First-principles data

We ran LC-ωPBE-D3(BJ)/SMD//B3LYP-D4 with no outer waters on the aqueous conversion of [WO(OH)3(H2O)2] and C3H4O4 into [WO(C3H2O4)(OH)(H2O)2] with elimination of 2 H2O (ligand, in any protonation state: malonate) (remark: not checked against measurements, and ωB97M-V/SMD's mean absolute error on binding constants is 9.3 log units) and found that its log10(Keq) at T = 25 °C is 7.3.

When the reaction [CrO2(OH)2] + C2H4O2 ⇌ [CrO3(C2H4O2)] + H2O in aqueous solution (ligand, in any protonation state: acetate) is calculated with ωB97M-V/SMD//B3LYP-D4 with 12 explicit outer waters (remark: not checked against measurements, and ωB97M-V/SMD's mean absolute error on binding constants is 2.5 log units; a species often fell apart among outer waters; a species may have a lower form), the log10(Keq) at T = 25 °C is -7.3 and the standard reaction Gibbs energy at 25 °C is 41.4 kJ mol⁻¹.

We ran PBE0-D3(BJ)/SMD//B3LYP-D4 with 12 explicit outer waters on the formation of [MoO2(C2HO4)2(C2O4)]²⁻ from [MoO2(C2O4)2]²⁻ and C2H2O4 in aqueous solution (ligand, in any protonation state: oxalate) (remark: not checked against measurements, and ωB97M-V/SMD's mean absolute error on binding constants is 2.5 log units) and found that its log10(Keq) at T = 25 °C is -5.1.

We ran LC-ωPBE-D3(BJ)/SMD//B3LYP-D4 with no outer waters on ligand substitution in water ([VO(H3SiO4)(OH)(H2O)3]⁺ + H4SiO4 ⇄ [VO(H3SiO4)2(H2O)3]⁺ + H2O) (ligand, in any protonation state: silicate) (remark: not checked against measurements, and ωB97M-V/SMD's mean absolute error on binding constants is 9.3 log units) and found that its log10(Keq) at T = 25 °C is -0.5.

We ran ωB97M-V/SMD//B3LYP-D4 with 12 explicit outer waters on the reaction [Pt(OH)4(H2O)2] + C2H3N3 ⇌ [Pt(C2H3N3)(OH)4(H2O)] + H2O in aqueous solution (ligand, in any protonation state: 1,2,4-triazole) (remark: not checked against measurements, and ωB97M-V/SMD's mean absolute error on binding constants is 2.5 log units) and found that its log10(Keq) at T = 25 °C is 9.1 and its standard reaction Gibbs energy at 25 °C is -51.9 kJ mol⁻¹.

We ran ωB97M-V/SMD//B3LYP-D4 with 12 explicit outer waters on the solution-phase reaction [Sb(OH)6]⁻ + C6H8O7 ⇌ [Sb(C6H5O7)(OH)3]⁻ + 3 H2O in water (ligand, in any protonation state: citrate) (remark: not checked against measurements, and ωB97M-V/SMD's mean absolute error on binding constants is 2.5 log units) and found that its log10(Keq) at T = 25 °C is 6.8 and its standard reaction Gibbs energy at 25 °C is -39.0 kJ mol⁻¹.

When the reaction [MoO(OH)3(H2O)] + C4H6O6 ⇌ [MoO(C4H4O6)(OH)(H2O)2] + H2O in aqueous solution (ligand, in any protonation state: L-tartrate) is calculated with PBE0-D3(BJ)/SMD//B3LYP-D4 with 12 explicit outer waters (remark: not checked against measurements, and ωB97M-V/SMD's mean absolute error on binding constants is 2.5 log units), the log10(Keq) at T = 25 °C is 4.6.

We ran ωB97M-V/SMD//B3LYP-D4 with 12 explicit outer waters plus a DLPNO-CCSD(T) correction found without them on the solution-phase equilibrium C6H6O3 + [TiO(H2O)5]²⁺ ⇌ [Ti(C6H5O3)(OH)(H2O)3]²⁺ + 2 H2O (solvent: water) (ligand, in any protonation state: maltolate) (remark: not checked against measurements, and ωB97M-V/SMD's mean absolute error on binding constants is 2.5 log units) and found that its log10(Keq) at T = 25 °C is -1.6.

When the solution-phase reaction [WO2(C6H4O2)(OH)(H2O)]⁻ + C6H6O2 ⇌ [WO(C6H4O2)2(OH)]⁻ + 2 H2O in water (ligand, in any protonation state: catecholate) is calculated with ωB97M-V/C-PCM//B3LYP-D4 with no outer waters (remark: not checked against measurements, and ωB97M-V/SMD's mean absolute error on binding constants is 9.3 log units), the log10(Keq) at T = 25 °C is 2.6.

We ran LC-ωPBE-D3(BJ)/SMD//B3LYP-D4 with no outer waters on the reaction [Ge(OH)5]⁻ + C6H5NO2 ⇌ [Ge(C6H4NO2)(OH)4]⁻ + H2O in aqueous solution (ligand, in any protonation state: picolinate) (remark: not checked against measurements, and ωB97M-V/SMD's mean absolute error on binding constants is 9.3 log units) and found that its log10(Keq) at T = 25 °C is 4.6.

When the aqueous conversion of [WO(OH)3(H2O)2] and C4H6O6 into [WO(C4H4O6)(OH)(H2O)] with elimination of 3 H2O (ligand, in any protonation state: L-tartrate) is calculated with r²SCAN-D4/SMD//B3LYP-D4 with no outer waters (remark: not checked against measurements, and ωB97M-V/SMD's mean absolute error on binding constants is 9.3 log units), the log10(Keq) at T = 25 °C is 5.4.

We ran DLPNO-CCSD(T)/CBS//B3LYP-D4 plus ωB97M-V/SMD solvation with no outer waters on the reaction [WO2(C2H3O2)(OH)2(H2O)]⁻ + C2H4O2 ⇌ [WO2(C2H3O2)2(OH)(H2O)]⁻ + H2O in aqueous solution (ligand, in any protonation state: acetate) (remark: not checked against measurements, and ωB97M-V/SMD's mean absolute error on binding constants is 9.3 log units) and found that its log10(Keq) at T = 25 °C is -0.1.

When the reaction [Sb(OH)6]⁻ + H4SiO4 ⇌ [Sb(H3SiO4)(OH)5]⁻ + H2O in aqueous solution (ligand, in any protonation state: silicate) is calculated with LC-ωPBE-D3(BJ)/SMD//B3LYP-D4 with no outer waters (remark: not checked against measurements, and ωB97M-V/SMD's mean absolute error on binding constants is 9.3 log units), the log10(Keq) at T = 25 °C is 2.9.

We ran LC-ωPBE-D3(BJ)/SMD//B3LYP-D4 with no outer waters on the reaction of [Hf(OH)6]²⁻ with C3H6O3 in water to give [Hf(C3H4O3)(OH)4]²⁻ plus 2 H2O (ligand, in any protonation state: L-lactate) (remark: not checked against measurements, and ωB97M-V/SMD's mean absolute error on binding constants is 9.3 log units) and found that its log10(Keq) at T = 25 °C is 14.9.

When the reaction [WO2(C2H4NO2)(OH)2]⁻ + C2H5NO2 ⇌ [WO3(C2H4NO2)(C2H5NO2)]⁻ + H2O in aqueous solution (ligand, in any protonation state: glycinate) is calculated with PBE0-D3(BJ)/SMD//B3LYP-D4 with no outer waters (remark: not checked against measurements, and ωB97M-V/SMD's mean absolute error on binding constants is 9.3 log units), the log10(Keq) at T = 25 °C is -0.5.

We ran r²SCAN-D4/SMD//B3LYP-D4 with 12 explicit outer waters on the aqueous equilibrium [NbO(H3SiO4)(OH)2(H2O)2] + H4SiO4 ⇌ [NbO(H3SiO4)2(OH)(H2O)2] + H2O (ligand, in any protonation state: silicate) (remark: not checked against measurements, and ωB97M-V/SMD's mean absolute error on binding constants is 2.5 log units) and found that its log10(Keq) at T = 25 °C is 2.3.